First-principles data

Calculations on tetragonal CuHgF4 (space group I4/mcm) with r2SCAN yield a mass per unit volume of 7.32 g cm⁻³, a formation energy with respect to competing phases of -6 meV per atom and an E_coh per atom of 3.04 eV per atom.

Calculations on LaMn2As2 (space group I4/mmm) with PBE yield a mass per unit volume of 6.76 g cm⁻³, a formation energy with respect to competing phases of 55 meV per atom, an E_coh per atom of 4.28 eV per atom and a DOS(E_F) of 0.72 per eV per atom.

With r2SCAN, we obtain for MgNiPt2B (space group P-62m) a mass per unit volume of 12.29 g cm⁻³, an E_coh per atom of 5.27 eV per atom and a DOS(E_F) of 0.27 per eV per atom.

With r2SCAN, we obtain for CaMnTe2 (space group P3m1) a mass per unit volume of 4.45 g cm⁻³ and an E_coh per atom of 3.60 eV per atom.

With r2SCAN+U, we obtain for orthorhombic Li2MnCl4 (space group Imma) a mass per unit volume of 2.43 g cm⁻³ and a formation energy with respect to competing phases of -5 meV per atom.

With r2SCAN+rVV10, we obtain for monoclinic TlLaOSe (space group P2_1/m) a mass per unit volume of 7.58 g cm⁻³, a formation energy with respect to competing phases of 28 meV per atom and an E_coh per atom of 5.31 eV per atom.

Calculations on hexagonal KBeSb (space group P-6m2) with r2SCAN yield a mass per unit volume of 3.38 g cm⁻³.

Calculations on orthorhombic Tm2AlO4Br (space group Cmcm) with PBE yield a mass per unit volume of 7.32 g cm⁻³.

With r2SCAN+D4, we obtain for trigonal PtTeSe (space group P3m1) a mass per unit volume of 9.75 g cm⁻³, a formation energy with respect to competing phases of 16 meV per atom and a DOS(E_F) of 0.29 per eV per atom.

With r2SCAN, we obtain for hexagonal CoH (cobalt monohydride) (space group P6_3/mmc) a mass per unit volume of 7.96 g cm⁻³, an E_coh per atom of 3.42 eV per atom and a DOS(E_F) of 0.59 per eV per atom.

Calculations on Ac3Fe2Mo2O13 (space group I4/mmm) with r2SCAN+U yield a mass per unit volume of 7.70 g cm⁻³ and a formation energy with respect to competing phases of 60 meV per atom.

Calculations on cubic MnNi3H4 (space group Pm-3m) with r2SCAN yield a mass per unit volume of 7.31 g cm⁻³, an E_coh per atom of 3.36 eV per atom and a DOS(E_F) of 0.337 per eV per atom.